First-principles data

compound, symmetry, system, method, hole mass (harmonic mean over directions) [m_e]
MgSiSb2, Pna21, -, r2SCAN+D4, 0.243
Cd1 S5 Zn4, P3m1, -, DFT-PBE, 0.642
MgO, Fm-3m, at 3 GPa, PBE+D3, 0.886
Br3 S2 Sb1 Sn2, Cmc2_1, -, DFT-PBE, 1.922